1. CuAu-ordered InAlAs2: r²SCAN+rVV10, quasi-harmonic to first order mean linear thermal expansion from 300 to 1000 K by r2SCAN 5.3 10⁻⁶/K, thermal pressure coefficient at 300 K by r2SCAN 0.96 MPa/K, mean Grüneisen parameter at 300 K by r2SCAN 0.64, mean linear thermal expansion at 300 K by r2SCAN 4.7 10⁻⁶/K